Simulation summary

HfSnO₄ in #166, at 15 GPa by GLLB-SC => calculated band-gap energy 5.01 eV
Fe₂Co₂Ni in #107 by LDA => calculated band-gap energy 0.00 eV